Calculated properties

Q: What does GGA-PBEsol give for scandium trialuminide in Pm3̄m (Cu₃Au-type, simple shear on the (111) plane in the [1̄1̄2] direction, other stress components relaxed) (remark: the same calculation in r2SCAN missed its lab check; in r2SCAN an instability sets in before the peak)?
A: The τ_ideal (true shear stress, first peak) is 11.9 GPa.

Task: estimate the PBEsol ΔSCF on r2SCAN+rVV10 geometries result for a C atom (bonded to 3 H and C; one of 4 alike) of intact adsorbed Si(OEt)4 on bare TiN(100) (coverage 0.86 per nm²) (remark: its lab check passed, but had no case like this; the hole is probably overscreened in this small cell).
Answer: C 1s core-level binding energy relative to EF (calibrated against one experimental peak) 286.03 eV

Q: What does HSE06 ΔSCF on r2SCAN+rVV10 geometries give for a C atom (bonded to 3 H and N, and to Zr of the surface) of intact adsorbed HfCp(NMe2)3 on clean (1̄11)-oriented monoclinic ZrO₂ surface (θ = 0.75 nm⁻²) (remark: not checked against measurements)?
A: The C 1s core-level shift relative to C bonded to 3 H and one N in gas-phase CpHf(NMe2)3 is 0.02 eV.

Task: estimate the r²SCAN result for an O atom (bonded to 3 In at 2.07 to 2.11 Å) in non-crystalline In–Ga–Zn oxide with [In]:[Ga]:[Zn] = 10:1:1 (melt-quench model no. 6, without defects) (remark: such values missed their lab check; a learned potential made the glass).
Answer: ¹⁷O quadrupolar coupling constant C_Q 3.20 MHz and EFG asymmetry parameter η 0.28

Q: What does r2SCAN+rVV10 give for Pca2_1 ZrO₂:(Al,Si) with 6.25% Al and 3.12% Si on the cation sublattice and 1.56% charge-compensating V_O on the O sublattice (fully relaxed, one Zr₂₉Al₂SiO₆₃ SQS, uniform shift-across (SA) switching path through Pbcm, O passing through the cation planes) (remark: the polar phase is strongly distorted)?
A: The mean anion travel with respect to the cation sublattice is 0.877 Å and the anion effective charge Z_eff averaged over its displacement is -2.00 e.

Q: What does PBE0-D3(BJ) on r2SCAN+rVV10 geometries give for the reaction Si-H + CH3OH → Si-OCH3 + H2 of one molecule with one Si-H bond in hydrogenated amorphous silicon carbide (SiC:H) with 42% H (modelled as Si40C44H60) (mean over 3 typical bonds) (remark: the same calculation in r2SCAN+rVV10 missed its lab check on reaction energies; the glass is a bond-switching model)?
A: The E(reacted glass) + E(gas-phase by-product) − E(pristine glass) − E(gas-phase reactant) is 0.02 eV.

Q: What does LAK on r2SCAN+rVV10 geometries give for 2H-phase WSe₂ (P63/mmc) with 4.17% Ru-for-W substitution (dopant concentration 6.7×10²⁰ cm⁻³) (3D bulk layered phase, charge-neutral ordered dopants, undoped r2SCAN+rVV10 cell, mm2 dopant site, no spin-orbit) (remark: not checked against measurements; another form is close in energy, and other methods may prefer it)?
A: The shift upon doping of the 4th-lowest conduction-band-edge sublevel is 0.072 eV, the CB-edge spectral weight in the fourth-lowest split level is 12 %, the shift on doping of the fifth-lowest level into which the conduction band edge splits is 0.306 eV and the spectral weight of the fifth-lowest level into which the conduction band edge splits is 11 %.

Q: What does PBE0-D3(BJ)/SMD//B3LYP-D4 with 12 explicit outer waters give for the aqueous equilibrium [Ca(C6H6O7)(H2O)5] ⇌ [Ca(C6H5O7)(H2O)5]⁻ + H⁺ (ligand, in any protonation state: citrate) (remark: the same calculation in ωB97M-V/SMD missed its lab check; the method's mean absolute error on like measurements is 2.2 log units)?
A: The pKa value at 25 °C is 4.0.

Task: estimate the rev-vdW-DF2 result for the band of the rock of CH3 bonded to C (mixed with the rock of CH3 bonded to N; C-C stretch of CH3 bonded to C; the highest in wavenumber of 3 such; 2 modes per cell) at the reacting site after the step Ge-H* + Hf(NEtMe)4 → Ge-Hf(NEtMe)3* + HNEtMe on Ge(100)-(2×1), with one H on each dimer atom (1.3 nm² cell) (remark: not checked against measurements; the product may have lower forms).
Answer: surface-normal component of the infrared intensity per cell 0.1 km/mol

Task: estimate the HSE06 on r2SCAN geometries result for a Ga atom (bonded to 4 O; 3.74 Å from the defect) at an O vacancy (charge +2; the missing O was bonded to 2 Ga and 1 Zn; nearest metals Ga at 1.9 Å, Ga at 2.0 Å, Zn at 2.0 Å, Zn at 3.2 Å and Ga at 3.3 Å) in a-GaZnO (Ga:Zn = 2:1) (remark: such values missed their lab check; a learned potential made the glass; includes a lasting rearrangement of the glass).
Answer: gallium-71 quadrupolar coupling C_Q 12.6 MHz

Q: What does GGA-PBEsol give for diffusion of the interstitial H along the Σ11 (113)[1-10] symmetric tilt grain boundary in fluorite NiSi2 (remark: not checked against measurements)?
A: The energy of the defect at the boundary minus that of the same defect in bulk NiSi₂ is -1.02 eV.

Task: estimate the RPBE on r2SCAN+rVV10 geometries result for one Pt atom on free-standing monolayer 1H-MoS2 with Re in place of one Mo (remark: the same calculation in r2SCAN+rVV10 missed its lab check; a lower state that displaces an atom of the sheet isn't counted).
Answer: most favourable site energy, adatom on the perfect sheet taken as zero -0.20 eV

Q: What does ωB97X-D3(BJ) give for gaseous MgCp(OSiMe3)⁻ (doublet, anion of: (cyclopentadienyl)(trimethylsiloxo)magnesium)?
A: The ZPE is 5.396 eV.

Task: estimate the r²SCAN result for lead on the magnesium site in magnesia in Fm3̄m (N↑ − N↓ equivalent to 0 μB at q = +2 and 1 μB at q = +1) (remark: such energies were too low in their lab check).
Answer: photon energy of vertical emission on electron capture at charge +2, if radiative 2.17 eV, vertical absorption energy for exciting an electron from the defect at charge +1 to the conduction band 4.89 eV, vertical emission energy for radiative capture of a hole by the defect in charge state +1 0.80 eV and vertical valence-band-to-defect transition energy, initial charge +2 3.52 eV

Q: What does ωB97M-V/SMD//B3LYP-D4 give for H2O attack and B-N bond breaking in B(NH₂)₂-NHB(NH₂)₂ (cluster representing boron nitride), in water (associative reaction in pure water with 3 more waters included explicitly) (remark: this method missed its lab check)?
A: The Gibbs energy change ΔG for forming the prereaction complex from the separated reactants at 25 °C is 14.6 kJ mol⁻¹, the G_rel of the 1st TS (forming B–O bond, 25 °C, zero at separated reactants) is 96.9 kJ mol⁻¹, the free-energy difference at 25 °C (first intermediate, an adduct, minus separated reactants) is 18.5 kJ mol⁻¹, the Gibbs free energy of the second intermediate (adduct) relative to the separated reactants at 25 °C is 48.0 kJ mol⁻¹, the ΔG(separated reactants → adduct IM3) at 25 °C is 37.9 kJ mol⁻¹ and the Gibbs free energy of the fourth transition state (B-N bond cleavage) relative to the separated reactants at 25 °C is 39.8 kJ mol⁻¹.

Q: What does rev-vdW-DF2 give for the band of the O-C stretch of CH2 bonded to two Mo and O (one mode per cell) at the reacting site after the step OMe* → H2C=O* + H* (earlier: OMe is adsorbed alone) on Mo(110) (clean) (1.1 nm² supercell) (remark: not checked against measurements; the product may have lower forms)?
A: The surface-normal component of the infrared intensity per cell is 0.3 km/mol.

Q: What does CCSD(T) with measured sublimation enthalpies and rev-vdW-DF2's formation energy of the solid give for the reaction Ni(acac)2(g) + 3 SiH2I2(g) → NiSi(s) + 2 SiI3OC(CH3)(CHC(CH3)(O))(g) + 3 H2(g) (acac: acetylacetonate)?
A: The ΔH_298K for the reaction is -2.44 eV.

Task: estimate the HSE06 ΔSCF on r2SCAN+rVV10 geometries result for a surface O atom (bonded to H and Zn, and to Si of the adsorbate; donating an H bond to O; 0.7 Å above the adsorbate-free surface's top heavy atom) beside intact adsorbed SiH4 on hydroxylated wurtzite ZnO(0001) (5.6 bridging OH/nm²) (θ = 0.92 nm⁻²) (remark: its lab check passed, but had no case like this; the slab has an unscreened polarization field; the slab's own field lowers the top's lines by roughly 0.2 eV against the substrate's; at best metastable, as a reacted form is lower; a bond of the surface opens).
Answer: O 1s core-level binding energy (CLBE, from the surface's pre-adsorption vacuum level, aligned to one measured peak) 535.03 eV and O 1s relative binding energy (substrate line set to zero) 1.92 eV

Q: What does rev-vdW-DF2 on r2SCAN+rVV10 geometries give for one N2 molecule in amorphous TiSi2O6 (remark: not checked against measurements; a learned potential made the glass)?
A: The ΔE_sol (free gas → lowest-energy site, negative if exothermic, median over 5 cells) is -0.25 eV.

Task: estimate the r2SCAN molecular dynamics result for the recoil ejection of OH from the surface of non-crystalline InGaZnO₄ with OH, in reconstructed form (one run with OH recoiling as a unit at an initial 5.342 eV along the outward normal, bound to the surface by 2 O–Zn bonds, its O starting 0.61 Å below the uppermost atom, 1.16 nm² supercell at 0 K) (remark: a learned potential made the glass).
Answer: force on the OH group directed back towards the surface at 7.12 fs 2.85 eV/Å, force on the OH group directed back towards the surface at 15.27 fs 2.65 eV/Å, force on the OH group directed back towards the surface at 24.27 fs 2.02 eV/Å, force on the OH group directed back towards the surface at 37.77 fs 0.93 eV/Å, force on the OH group directed back towards the surface at 52.77 fs 0.51 eV/Å and force on the OH group directed back towards the surface at 72.27 fs 0.28 eV/Å

Q: What does ωB97X-D3(BJ) give for gaseous Y(NH2)(OiPr)2⁺ (doublet, cation of: amidodiisopropoxoyttrium)?
A: The stockholder (Hirshfeld) charge on Y is 1.07 e, the net charge on the amido ligand from Hirshfeld population analysis is 0.30 e, the Hirshfeld charge on each isopropoxo ligand is -0.18 e, the spin population (Hirshfeld) of the yttrium atom is 0.04, the Hirshfeld ρ_spin(NH2) is 0.95 and the Hirshfeld spin population on each isopropoxo ligand is 0.01.

Q: What does rev-vdW-DF2 give for the band of the O-H stretch of hydrogen-bonded OH bonded to Hf and Si (one mode per cell) at the reacting site before the step O-HfI3* + H2S → O-HfI2(SH)* + HI (earlier: HfI4 binds at O-H and loses I as HI) on α-cristobalite SiO2(101) with 4.9 single silanols per nm² (1.6 nm² cell) (remark: such values missed their lab check in r2SCAN+rVV10)?
A: The harmonic vibrational frequency is 3341 cm-1.

Q: What does HSE06 give for a complex of beryllium on the silicon site and an interstitial oxygen atom in 4H-carborundum (4H polytype, charge -1, spin 1/2, on the quasi-cubic site of Si, about Cs symmetry, nucleus: Si with 1 O at 1.67 Å and 3 C at 1.83 to 1.87 Å, 2.49 Å from the atom with the most spin) (remark: the isotropic part lacks core polarization)?
A: The A_iso(²⁹Si) is -47.7 MHz and the axial component b of the ²⁹Si hyperfine tensor (A∥ = a + 2b) is -2.25 MHz.

Task: estimate the r2SCAN+rVV10//rev-vdW-DF2 result for SiH3SiH2 adsorbed on Co/Si-terminated CoSi(100) precovered with 1.3 iPr-amd per nm² (1.56 nm² cell, iPr-amd: N,N'-diisopropylacetamidinate) (remark: the same calculation in rev-vdW-DF2 missed its lab check on clean surfaces; the slab's lower magnetic state isn't used; the clean surface's cell may differ in width).
Answer: change in adsorption energy relative to the clean surface (positive = weaker binding) -0.10 eV